Computed values

Compound  Symmetry  Method  Remark  Mean distance from the Se site to its 3 nearest neighbours [Å]
ordered Sn<sub>0.25</sub>Ge<sub>0.75</sub>Se  No. 6  rev-vdW-DF2  -  2.658
Ga1 Nb1 Se4  No. 10  PBE+D3(BJ)  -  2.598
Mo1 Se4 Sn1  No. 10  rev-vdW-DF2  -  2.675
Se2 Ta1  No. 12  PBE+D3(BJ)  -  2.604
PtPdSe4  P21/c  rev-vdW-DF2  -  2.457
Pt1 Se8 Sn2 Zr1  No. 12  r²SCAN  -  2.674
Cr1 Na1 Se2  No. 12  GGA-PBE  not the ground state  2.569
Mo1 Se4 Ta1  No. 6  rev-vdW-DF2  -  2.572
ordered Ta<sub>0.25</sub>Nb<sub>0.75</sub>Se<sub>2</sub>  No. 10  r²SCAN  -  2.581
ordered Zr<sub>0.5</sub>Ti<sub>0.5</sub>Se<sub>2</sub>  No. 13  GGA-PBEsol  -  2.583
Nb1 Se8 Ta1 W2  No. 6  r²SCAN  -  2.549